evGW0 from r2SCAN run on Ga2Se5 (Pnn2) finished: lowest direct quasiparticle bandgap at the evGW₀ level = 2.26 eV